With r2SCAN, we obtain for Cl_P in gallium(III) phosphide (in the q = 0 charge state) an average Bader charge of 2 Ga atoms 2.4 Å from the defect center of 0.87 e, an average Bader charge of 2 Ga atoms 2.9 Å from the defect center of 0.62 e, an average Bader charge of 4 P atoms 3.4 Å from the defect center of -0.78 e, an average Bader charge of 2 P atoms 3.7 Å from the defect center of -0.78 e, an average Bader charge of 2 Ga atoms 3.7 Å from the defect center of 0.80 e and an average Bader charge of 2 P atoms 4.0 Å from the defect center of -0.80 e.
With r²SCAN on r²SCAN+rVV10 geometries, we obtain for a surface Ga atom (bonded to 4 O, and to N of the adsorbate; 1.0 Å below the adsorbate-free surface's top heavy atom) beside the adsorbed product of the step O-Hf(NMe2)3* + H2O → O-Hf(NMe2)2(OH)* + HNMe2 (earlier: Hf(NMe2)4 binds at O-H and loses NMe2 as HNMe2) on a-InGaZnO4 (6.9 OH/nm²) (adsorbed at a surface density of 0.86 × 10¹⁴ per cm²) (remark: one small patch, and a learned potential made the glass; the surface is metastable, as it has a lower form; the product may have lower forms) an initial-state Bader charge of Ga (no core hole) of 1.88 e and a Ga Bader charge (core-hole state, incl. hole charge) of 2.25 e.
Calculations on Ga_Si in hexagonal tantalum disilicide (P6_222) with r2SCAN yield a Bader charge on Ga of -0.16 e, a Ga magnetic moment of 0 Bohr magnetons, a trace of the relaxation volume tensor of 2.8 Å³, a d_min(Ga-Si) of 2.57 Å and a d_min(Ga-Ta) of 2.64 Å.